First-principles data

compound  theory  Mo–O bond length in the adsorbate [Å]
MoOI3 on the Mo/Si-terminated (110) surface of tetragonal MoSi2  rev-vdW-DF2  1.82